DFT results

With LAK, we obtain for Al1 C4 Hf1 Nb2 [Pmmm] a heat of formation of -0.49 eV/atom.

Calculations on Na2SrBiF [P4/mmm] with r2SCAN yield a heat of formation of -1.71 eV/atom.

Calculations on Ba3 Pb2 S6 Sn1 [C2] with HSE06 (remark: doubtful: it includes the strain energy of another functional's geometry) yield a heat of formation of -1.40 eV/atom.

Calculations on H6 Lu1 Rb1 Ru1 [F-43m] with PET-OMAD-S (machine-learned potential) yield a heat of formation of -0.22 eV/atom.

Calculations on Ag1 As2 Ga3 Te2 [P-4m2] with PET-MAD-S 1.6 (machine-learned potential) yield a heat of formation of -0.37 eV/atom.

Calculations on Li1 Lu1 Se1 Te1 [P3m1] with r2SCAN yield a heat of formation of -1.67 eV/atom.

With HSE06, we obtain for Mo1 Ta5 [Cmmm] a heat of formation of -0.08 eV/atom.

Calculations on Ca2Co3Pt [R-3m] with r2SCAN yield a heat of formation of -0.21 eV/atom.

Calculations on Ca1 Ga1 Ni2 Si1 [I4mm] with rMS-RPBEl yield a heat of formation of -0.49 eV/atom.

With LDA, we obtain for Bi1 Ga1 In1 P1 [Cc] a heat of formation of -0.12 eV/atom.

Calculations on Ge2 Sr1 Zn2 [P-3m1] with r2SCAN yield a heat of formation of -0.24 eV/atom.

Calculations on Br6 Ir1 Li1 Rb2 [P-3m1] with HSE06 (remark: doubtful: it includes the strain energy of another functional's geometry) yield a heat of formation of -1.36 eV/atom.

Calculations on Al1 Y2 [I4/mcm] with r2SCAN+rVV10+SOC yield a heat of formation of -0.28 eV/atom.

Calculations on Ba2 Bi1 O6 Sn1 [Fm-3m] with r2SCAN yield a heat of formation of -2.24 eV/atom.

Calculations on Mo1 Ta4 Ti1 [C2/m] with HSE06 yield a heat of formation of -0.05 eV/atom.

Calculations on Nb2 Rh1 Ta3 [P4/mmm] with PBEsol yield a heat of formation of -0.19 eV/atom.

With PBEsol, we obtain for Be3 Hg2 S4 Se1 [R3m] a heat of formation of -0.56 eV/atom.

Calculations on Al7 As4 Sb3 [R3m] with AM05 (remark: doubtful: it includes the strain energy of another functional's geometry) yield a heat of formation of -0.23 eV/atom.

Experimentally, Ru1 Si1 (phase not stated) has a formation enthalpy of -67 kJ/mol (298 K). Calculations on Ru1 Si1 [Cmcm] with HSE06 (remark: doubtful: it includes the strain energy of another functional's geometry) yield a heat of formation of -0.18 eV/atom.

With r2SCAN, we obtain for Au2 Ca1 Ga2 Sc1 [P-3m1] a heat of formation of -0.82 eV/atom.

Calculations on Ca1 Cd1 Te2 [P4/mmm] with r2SCAN+SOC yield a heat of formation of -1.11 eV/atom.

With LDA, we obtain for Al2 C4 Mo3 Ta3 [P3m1] (remark: doubtful: it includes the strain energy of another functional's geometry) a heat of formation of -0.29 eV/atom.

Calculations on Ni3 Ta1 [Pmmn] with r2SCAN yield a heat of formation of -0.33 eV/atom.

Calculations on Ti6CoCuRh4 [I4/mmm] with BEEF-vdW yield a heat of formation of -0.55 eV/atom.

Calculations on Ga2 Lu1 Pt2 Sr1 [P-3m1] with vdW-DF (remark: doubtful: it includes the strain energy of another functional's geometry) yield a heat of formation of -0.98 eV/atom.

With HSE06, we obtain for Mg1 Sb2 [Immm] a heat of formation of -0.14 eV/atom.

Calculations on Lu1 Rb2 S4 Sc1 [P-3m1] with PBEsol yield a heat of formation of -1.83 eV/atom.

With HSE06, we obtain for Cu1 Pt1 Y2 [Fm-3m] (remark: doubtful: it includes the strain energy of another functional's geometry) a heat of formation of -0.86 eV/atom.

With SOGGA, we obtain for Mn5 Sb1 Te2 [I4/mmm] (remark: doubtful: it includes the strain energy of another functional's geometry) a heat of formation of 0.02 eV/atom.

Calculations on ordered Ca2Ta0.5Nb0.5N3 [C2] with PBEsol yield a heat of formation of -1.32 eV/atom.

With r2SCAN, we obtain for ordered Mg0.75Hg0.25O [C2/m] a heat of formation of -2.18 eV/atom.

With LDA, we obtain for Hf1 S6 Ti2 [R-3] (remark: doubtful: it includes the strain energy of another functional's geometry) a heat of formation of -1.53 eV/atom.